| crystal | symmetry | method | remark | formation energy referenced to the I4̄ phases of CaZnSi₂N₄ and CaZnGe₂N₄ [meV per atom] |
|---|---|---|---|---|
| CaZnSiGeN4 | I-4 | RPA@r2SCAN | doubtful: it includes the strain energy of another functional's geometry | 16.10 |